Relaxed structures from a DFT study of the reaction CH3OH* → CH3O* + H* on Mo(110) precovered with 8.9 Cl per nm²

They can include metastable forms and reference structures, such as a clean host or a free molecule. Learned potentials proposed many of the starting structures, and made any amorphous part.

A slab (Cl10Mo64), relaxed in rev-vdW-DF2 with the first 32 atoms held:
74
Lattice="10.9074 0 0 -3.6358 10.2836 0 0 0 25" pbc="T T F"
Mo 0 0 6
Mo 2.727 0 6
Mo 5.454 0 6
Mo 8.181 0 6
Mo -0.909 2.571 6
Mo 1.818 2.571 6
Mo 4.545 2.571 6
Mo 7.272 2.571 6
Mo -1.818 5.142 6
Mo 0.909 5.142 6
Mo 3.636 5.142 6
Mo 6.363 5.142 6
Mo -2.727 7.713 6
Mo 0 7.713 6
Mo 2.727 7.713 6
Mo 5.454 7.713 6
Mo 0.909 1.285 8.226
Mo 3.636 1.285 8.226
Mo 6.363 1.285 8.226
Mo 9.089 1.285 8.226
Mo 0 3.856 8.226
Mo 2.727 3.856 8.226
Mo 5.454 3.856 8.226
Mo 8.181 3.856 8.226
Mo -0.909 6.427 8.226
Mo 1.818 6.427 8.226
Mo 4.545 6.427 8.226
Mo 7.272 6.427 8.226
Mo -1.818 8.998 8.226
Mo 0.909 8.998 8.226
Mo 3.636 8.998 8.226
Mo 6.363 8.998 8.226
Mo 5.44 0 10.424
Mo 8.169 0.009 10.431
Mo 7.266 2.585 10.423
Mo 9.993 2.574 10.43
Mo 0.907 5.144 10.4
Mo -1.819 5.158 10.422
Mo -2.714 7.704 10.414
Mo -0.016 7.708 10.422
Mo 2.721 7.717 10.43
Mo 0.006 0.001 10.498
Mo 2.725 0.008 10.491
Mo 4.548 2.569 10.528
Mo 6.355 5.142 10.49
Mo 5.452 7.708 10.499
Mo 1.84 2.556 10.553
Mo 3.658 5.127 10.553
Mo 8.183 3.823 12.504
Mo -0.885 6.41 12.536
Mo 0.943 9.007 12.503
Mo 9.049 1.221 12.645
Mo 0.87 1.285 12.633
Mo 6.352 1.298 12.595
Mo -0.052 3.93 12.639
Mo 1.733 6.455 12.639
Mo 4.532 6.464 12.633
Mo 6.442 8.942 12.589
Mo 2.685 3.886 12.653
Mo 7.274 6.482 12.704
Mo -1.871 8.977 12.703
Mo 3.681 9.062 12.651
Mo 3.667 1.238 12.871
Mo 5.51 3.849 12.872
Cl -0.481 2.288 14.515
Cl 3.137 7.402 14.517
Cl 5.168 0.052 14.574
Cl 1.985 0.284 14.624
Cl 7.125 2.826 14.575
Cl 1.27 4.887 14.585
Cl 5.849 5.752 14.626
Cl -1.92 7.146 14.615
Cl 5.283 9.76 14.604
Cl 3.87 3.048 14.663
